DFT results

According to r²SCAN+U, Sr4FeSnO8 (P4/mmm) has a transport spin polarisation of 100 %.

According to r2SCAN, O₁₂Rh₂Y₅ (C2/m) has a transport spin polarisation of -100 %.

At the r2SCAN level, CoKS₃Ta (P2₁/m) shows a transport spin polarisation of 4 %.

At the r²SCAN+rVV10 level, Ag₃Cl₈Sn (C222) shows a transport spin polarisation of 9 %.

According to r²SCAN+rVV10, PbPu₃Rb₃Se₈ (R3̄m) has a transport spin polarisation of 100 %.

At the r²SCAN+U level, Na4LiCe3O8 (R-3m) shows a transport spin polarisation of 100 %.

At the r²SCAN+U level, Np2O2Cl5 (C2/m) shows a transport spin polarisation of 100 %.

At the r²SCAN+U level, BaCo₂O₅Y (P1) shows a transport spin polarisation of -51 %.

At the r2SCAN level, CuO₂Se₂Sr₂Zn (P3m1) shows a transport spin polarisation of -45 %.

At the r²SCAN+rVV10 level, FrAmSe4 (P4/nbm) shows a transport spin polarisation of 18 %.

At the r²SCAN+rVV10 level, Na4LiCe3Se8 (R-3m) shows a transport spin polarisation of 100 %.

According to r2SCAN, AmBrO (P4/nmm) has a transport spin polarisation of 100 %.